Simulation summary

r2SCAN run on SnGe3 (P-4m2), +1% biaxial strain in the (110) plane finished: density of electronic states g(E) within roughly 0.2 eV on either side of the Fermi level = 0.030 states/eV per atom, ΔE vs. the undeformed cell = 1.732 meV per atom, mean biaxial stress (tension positive) = 1.087 GPa
PET-OMat-S+D3(BJ) (machine-learned potential) run on S7SeSn3Ti (#156), -0.8% [1-100] uniaxial strain finished: ΔE vs. the undeformed cell = 0.511 meV per atom, applied uniaxial stress (σ > 0 for tension) = -0.926 GPa
PW91 run on AlGaMgO4 (#160), at 6 GPa finished: calculated E_g^dir = 3.280 eV
PBEsol run on Cu3Au-type MnNi3, (111) in-plane biaxial strain of +0.5% finished: lattice parameter a = 3.513 Å, calculated density = 8.847 g/cm³, ⟨d_NN⟩ = 2.478 Å, shortest bond length from Ni to its first coordination sphere = 2.478 Å, longest Ni bond length in the first coordination shell = 2.490 Å, ε_zz (z normal to the (111) plane) = -0.257 % [experiment: unstrained MnNi3 (L1_2, Pm-3m): a = 3.59 Å]